Cs2Tl3IBr4 [Cm, #8] by optB88-vdW (remark: doubtful: it includes the strain energy of another functional's geometry) → mixing energy relative to Cs2Tl3I5 and Cs2Tl3Br5 in the C2/m structure 4.957 meV/atom